Simulation summary

r2SCAN meta-GGA run on GaP (F-43m), perfect screw dislocation, Burgers vector 1/2⟨110⟩, line along ⟨110⟩, lowest core structure found, dipole array with cores 19 Å apart (remark: not checked against measurements) finished: shortest Ga–P bond in the dislocation core = 2.29 Å, d_max(Ga–P) at the core = 2.51 Å, d(P-P) at the dislocation core = 2.27 Å, d(Ga-Ga) at the dislocation core = 2.48 Å